Simulation summary

When Sr3Mg7Zn4 (space group C2/m) is calculated with r2SCAN, the ωp is 3.73 eV, the RMS Fermi velocity is 4.83 ×10⁵ m/s, the electrical resistivity times electron MFP is 18.5 ×10⁻¹⁶ Ω m², the minimum plasma energy ħω_p is 3.11 eV, the ħω_p (max) is 4.53 eV and the best-axis ρλ is 13.3 ×10⁻¹⁶ Ω m².

When monoclinic Ni2Mn (space group C2/m) is calculated with r2SCAN, the ωp is 5.27 eV, the RMS Fermi velocity is 5.14 ×10⁵ m/s, the electrical resistivity times electron MFP is 11.0 ×10⁻¹⁶ Ω m², the minimum plasma energy ħω_p is 5.01 eV, the ħω_p (max) is 5.42 eV and the best-axis ρλ is 9.92 ×10⁻¹⁶ Ω m².